DFT results

We ran r²SCAN on TcGe (P2_13) and found that its transport spin polarization (negative if minority spins dominate) is 0.00 %, its minimum plasma frequency over all directions is 2.91 eV, its plasma frequency maximized over polarization directions is 2.91 eV, its ρλ product is 15.5 10⁻¹⁶ Ω m², its ρλ along the best axis is 15.5 10⁻¹⁶ Ω m² and its product of bulk resistivity and mean free path along the least favourable axis is 15.5 10⁻¹⁶ Ω m².

We ran r²SCAN on TiTaC2 (I41/amd) and found that its transport spin polarization (negative if minority spins dominate) is 0.00 %, its minimum plasma frequency over all directions is 5.37 eV, its plasma frequency maximized over polarization directions is 6.29 eV, its ρλ product is 10.2 10⁻¹⁶ Ω m², its ρλ along the best axis is 9.6 10⁻¹⁶ Ω m² and its product of bulk resistivity and mean free path along the least favourable axis is 11.8 10⁻¹⁶ Ω m².